First-principles data

2×1 reconstruction of the clean Si(001) surface, reaction Sn (adatom) + Si (top layer) → Sn (top layer) + Si (adatom) (an adatom's exchange into the top layer), surface supercell of 2.36 nm² by r²SCAN+rVV10 (remark: not checked against measurements; a bare dimer is flat rather than buckled in some state; a structure isn't fully relaxed; its electronic state is in doubt) → forward reaction barrier, E$_a$,fwd 1.20 eV, activation energy for the back reaction 1.01 eV, effective energy barrier (largest climb from any state to any later state on the path) 1.24 eV
hydroxylated wurtzite ZnO(0001), with 5.6 bridging OH per nm², O atom (in ClMoO2; bonded to Mo) of the adsorbed product of the step O-H* + MoO2Cl2 → O-MoO2Cl* + HCl, coverage 0.92 per nm² by r²SCAN ΔSCF on r²SCAN+rVV10 geometries (remark: not checked against measurements; the slab has an unscreened polarization field; the product may have lower forms) → initial-state component of the O 1s binding energy shift with respect to O bound to Mo in gaseous MoO$_2$Cl$_2$ -2.99 eV
antipolar orthorhombic (Pbca) ZrO2 with La on 6.25% of the cation sites, Ti on 3.12% of the cation sites and compensating vacancies on 1.56% of the O sites, stress-free, one quasi-random Zr29La2TiO63 cell by PBEsol (remark: not checked against measurements) → relative energy with respect to the ferroelectric Pca2_1 phase -6.9 meV per formula unit
elementary step CH₂CHC(O)CHCHC* + O* → CH₂CHC(O)CHCC* + OH* on Rh(211) by harmonic transition-state theory on r²SCAN+rVV10//rev-vdW-DF2 (remark: the same calculation in rev-vdW-DF2 missed its lab check on barriers; the slab's lower magnetic state isn't used) → log₁₀(k$_1$/s⁻¹), forward step, per site with θ = 1 for each adsorbed reactant, T = 200 °C 1.3, log₁₀(k$_1$/s⁻¹), forward step, per site with θ = 1 for each adsorbed reactant, T = 300 °C 3.4, log₁₀(k$_1$/s⁻¹), forward step, per site with θ = 1 for each adsorbed reactant, T = 400 °C 4.9, base-10 logarithm of the per-site reverse rate constant in s⁻¹ at 300 °C and unit coverages 0.9
Br⁻ + MoClBr$_3$⁺ ion-pair channel of gas-phase MoClBr$_4$ under electron impact by PBE0-D3(BJ)//ωB97X-D3(BJ) (remark: not checked against measurements) → thermochemical threshold at 0 K 6.49 eV
Ir(PF3)4 adsorbed on Al/Ir-terminated IrAl(110) by rev-vdW-DF2 (remark: some starts fell apart, so it may be short-lived) → shortest bond from adsorbate Ir to surface Ir 2.83 Å, shortest interfacial Ir–Al bond, adsorbate Ir to surface Al 3.07 Å, shortest interfacial P–Ir bond, adsorbate P to surface Ir 2.46 Å, shortest interfacial F–Al bond, adsorbate F to surface Al 2.15 Å, longest iridium-phosphorus bond length in the adsorbate 2.33 Å, longest fluorine-phosphorus bond length in the adsorbate 1.68 Å
the gas-phase ion-pair formation e⁻ + GeMe(NH2)3 → GeMe(NH2)2⁺ + NH2⁻ + e⁻ by PBE0-D3(BJ)//ωB97X-D3(BJ) (remark: not checked against measurements) → thermochemical threshold at 0 K 8.96 eV
bare (0001) β-Si$_3$N$_4$, C atom (bonded to 3 H and Al) of intact adsorbed AlMe2Cl, coverage 0.67 × 10¹⁴ cm⁻² by r²SCAN on r²SCAN+rVV10 geometries (remark: the surface is metastable, as it has a lower form; at best metastable, as a reacted form is lower) → net Bader charge of the carbon atom in the ground state -0.80 e, C Bader charge (core-hole state, incl. hole charge) -1.42 e, ΔN$_{Bader}$ of the adsorbate (core-hole state minus ground state, overestimates charge transfer) 0.15
aluminum (Al) (No. 225), intrinsic stacking fault (ISF) on (111), ε$_{xx}$ = ε$_{yy}$ = −2%, with x and y in the plane by LDA on r²SCAN geometries (remark: not checked against measurements) → fault energy per unit area 133 mJ/m²
non-crystalline HfO$_2$ with 6.7 surface OH groups per square nanometer, reaction [C5H7O2]* + Hf(NMe2)4 → NMe2* + [C5H7O2]Hf(NMe2)3* (Hf(NMe2)4 = tetrakis(dimethylamido)hafnium) at a full inhibitor layer of acetylacetone (enol) (bound by Hacac + OH* → C5H7O2* + H2O; 3.3 per nm²), 1.19 nm² periodic slab, gas held at 10 Pa by transition-state theory on rev-vdW-DF2//r²SCAN+rVV10 (remark: not checked against measurements; a product has no bond to the surface, and might desorb; from a constrained structure, not a true saddle; one patch of a glass that a learned potential made; with estimated vibrations) → decadic logarithm of the reverse reaction rate constant, k in s⁻¹, at 250 °C -5.2
the gas-phase dissociative electron attachment e⁻ + OsH3 → OsH2⁻ + H by ωB97M-V//ωB97X-D3(BJ) (remark: not checked against measurements) → thermochemical threshold at 0 K 1.52 eV
InF$_3$ surface with (01$\bar{1}$2) orientation, reaction In(acac)* + F* + Hacac(g) → In(acac)2* + HF(g) at a top In atom (originally bonded to 6 F), cell area 1.17 nm² by RPBE//r²SCAN+rVV10 (remark: not checked against measurements; a state may be metastable; crowded by its periodic images) → reaction energy of ligand uptake 1.22 eV
non-crystalline SiO$_2$ with 4.1 surface OH groups per square nanometer, reaction [C4H11O2Si]* + Mo(CO)6 → [C4H11O2Si]Mo(CO)5* + CO at a full inhibitor layer of butyltrihydroxysilane (bound by Si(nBu)(OH)3 + H* → SiC4H11O2* + H2O; 2.8 per nm²), less one molecule per cell,, 1.45 nm² periodic slab, gas held at 10 Pa by transition-state theory on ωB97M-V//r²SCAN+rVV10 (remark: not checked against measurements; one patch of a glass that a learned potential made; the slab has a lower form; with estimated vibrations) → Arrhenius activation energy of the reaction from the adsorbed state at 250 °C 1.33 eV, log k (base 10, k in s⁻¹) for the surface reaction from the adsorbed state at 250 °C -0.2, decadic logarithm of the reverse reaction rate constant, k in s⁻¹, at 250 °C 7.6, log10 of the reaction probability per surface collision at 250 °C -9.4
surface-hydroxylated (0001) α-Al$_2$O$_3$ (areal density of bridging OH = 15.3 nm⁻²), C atom (in C5H5Mg; bonded to H, 2 C and Mg; one of 5 alike) of the adsorbed product of the step O-H* + MgCp2 → O-Mg(C5H5)* + CpH, coverage 0.73 × 10¹⁴ cm⁻² by PBEsol ΔSCF on r²SCAN+rVV10 geometries (remark: its lab check passed, but had no case like this; the product may have lower forms) → E$_B$(C 1s) (adsorbate-free surface E$_{vac}$ = 0, calibrated to one experimental line) 288.25 eV
Cl adatom on the Si-terminated (111) surface of CoSi$_2$ by rev-vdW-DF2 → adsorption-induced change in zero-point energy 0.03 eV, net adsorbate charge (Bader partitioning of the electron density) -0.63 e, ΔΦ upon adsorption (1 adsorbate per 1.12 nm²) -0.04 eV, ω$_{max}$ of the adsorbate (harmonic) 253 cm-1
substitutional silicon on the carbon site in the vicinity of the polar-face 4H-SiC/SiO$_2$ interface, C-terminated (000$\bar{1}$) 4H-SiC/SiO$_2$ interface 2, site 3.0 Å from it on the 4H-SiC side, bonded to 4 Si by HSE06 (remark: one site in one model) → net spin magnetic moment in charge state 0 0.00 μB, shortest bond distance from the Si atom, to a neighboring Si, charge state 0 2.172 Å, IAO charge of the Si atom, charge state 0 -0.28 e
SiO2 on relaxed Si0.5Ge0.5(001), mean line of the regular Ge atoms inside the Si0.5Ge0.5 in a stack by PBEsol ΔSCF on HSE06 geometries (remark: one small model of the interface; the alloy is an ordered stand-in) → Ge 2p XPS chemical shift relative to the free GeH$_4$ molecule (solid referred to the valence band edge of Si$_{0.5}$Ge$_{0.5}$, molecule to the vacuum level) -7.42 eV
gas-phase reaction AlMe2Cl(NMe3) → AlMe2Cl + NMe3 by PBE0-D3(BJ) (remark: this method missed its lab check) → bond-breaking enthalpy at 298 K 131.4 kJ/mol, molar reaction entropy Δ_rS_m at 298 K and 1 bar 178 J/(mol K)
the reaction CH3C(CH2)N* → CH3CN* + CH2* on Cu(111) by rev-vdW-DF2 (remark: this method missed its lab check) → forward barrier E$_a$,fwd, referenced to the adsorbed reactant 1.43 eV
H-passivated Si(001)-2×1, band of the Ge-H stretch of GeH2 bonded to two Si (the lower in wavenumber of 2 such; one mode per cell) at the reacting site before the step H* + H* → H2(g) (with both atoms from the first of two neighbouring top atoms that aren't dimerised (SiH-H and GeH-H); each site atom also has an outer H), simulation cell of 2.4 nm² by r²SCAN+rVV10 → harmonic wavenumber 2083 cm-1, band position with Morse anharmonic correction 2004 cm-1, harmonic frequency of the deuterated isotopologue (D replacing H) 1481 cm-1
fluorinated anatase TiO$_2$(101) surface bearing 10.3 F per nm², reaction Ti(CH3)* + F* + CH4(g) → Ti(CH3)2* + HF(g) at a top Ti atom (originally bonded to 4 O and 2 F), cell area 1.16 nm² by ωB97M-V//r²SCAN+rVV10 (remark: not checked against measurements; a state may be metastable) → reaction energy of ligand uptake 2.52 eV
reaction [MoO$_4$]²⁻ + H$_3$PO$_4$ ⇌ [MoO$_2$(PO$_4$)(OH)(H$_2$O)]²⁻ in aqueous solution, ligand, in any protonation state: phosphate by DLPNO-CCSD(T)/CBS//B3LYP-D4 plus ωB97M-V/SMD solvation with no outer waters (remark: not checked against measurements, and ωB97M-V/SMD's mean absolute error on binding constants is 8.1 log units) → logarithm of the equilibrium constant (log_10 K) at 25 °C 6.9
iridium (Ir) (No. 225), intrinsic stacking fault (ISF) on (111), 2% biaxial tensile strain in the plane by r2SCAN (remark: rough) → excess volume per unit fault area, ΔV/A -0.01 Å
added hydrogen atom in amorphous Ta$_{50}$N$_{32}$O$_{18}$, single cell, lowest-energy site, Ta neighbors at 1.93, 2.01 and 2.07 Å, no ZPE by r2SCAN (remark: not checked against measurements; a learned potential made the glass) → incorporation energy per atom at the most stable site (H$_2$ gas reference) -0.68 eV